r2SCAN meta-GGA gives In3Al2N2As3 (R3m) (+2.4% biaxial strain in the (0001) plane, other dimensions held) a mean distance to the nearest neighbour of 2.280 Å, a shortest distance from In to its first shell of neighbours of 2.164 Å and a longest distance from In to its first shell of neighbours of 2.623 Å. TPSS predicts that ordered LiO4I0.5Br0.5 (I-4m2) has a computed smallest direct gap of 2.682 eV.